{"compound": "amorphous Sn56Al39In5 oxide", "method": "r2SCAN+rVV10", "remark": "a learned potential made the glass", "ε∞": 3.80, "ε_static": 13.1}